Simulation summary

With GGA-PBE, we obtain for In2Hf2O7 (space group C2/m) an effective mass of electrons of 0.47 mₑ. With r²SCAN, we obtain for scandium hafnium zirconium oxide (Sc4HfZrO10) (space group Amm2) (remark: doubtful) an effective mass of electrons of 2.30 mₑ. With GGA-PBEsol, we obtain for InGaSbP (space group I2_12_12_1) (remark: doubtful: the gap is so narrow that the bands may be inverted) an effective mass of electrons of 0.02 mₑ. With LDA (VWN), we obtain for an ultrathin sheet of 2H-WSSe (space group P6_3mc) (layer count 1) (remark: doubtful) an effective mass of electrons of 0.68 mₑ. With r²SCAN+D3(BJ)-ATM, we obtain for a sheet of ZrTiS6 an effective mass of electrons of 0.66 mₑ. Calculations on Al2Ga2As3Sb (space group Pmm2) with DFT-LDA yield an effective mass of electrons of 0.13 mₑ. Calculations on V4Fe4Bi3As (space group P-43m) with GGA-PBEsol (remark: doubtful: the gap is so narrow that the bands may be inverted) yield an effective mass of electrons of 0.62 mₑ. Calculations on GeBi2Te4 (space group R3m) with r²SCAN+rVV10 (remark: doubtful) yield an effective mass of electrons of 0.69 mₑ.